Calculated properties

Task: estimate the r²SCAN result for monoclinic V2MgS4O2 (Cm).
Answer: calculated density 2.705 g/cm³, avg. NN distance r_NN 1.956 Å, unit cell dimension a 12.38 Å, b lattice parameter 3.334 Å, lattice parameter c 8.570 Å and angle β between the conventional lattice vectors a and c 96.06 degrees